DFT results

We ran MS0 on a neutral titanium vacancy (V_Ti) in Nb2Ti (space group I4/mmm, no. 139) (Nb-rich limit, 27-atom supercell) (remark: doubtful: it includes the strain energy of another functional's geometry) and found that its E_form is 2.6 eV. We ran DFT-r2SCAN on CoMgCa2S4 (space group Pmm2, no. 25) (remark: doubtful: the reference from which the result counts may be unsound) and found that its energy of mixing ΔE_mix (reference states: CaMgS2 and CaCoS2, both in space group Pmmn) is 14.82 meV/atom. We ran DFT-PBEsol on AuInBaGe2 (space group I4mm, no. 107) and found that its DOS near EF (about ±0.4 eV) is 0.358 states/eV per atom. When Pt2SnSSe5 (space group Cm, no. 8) is calculated with rVV10, the mean atomic volume is 23 Å³/atom.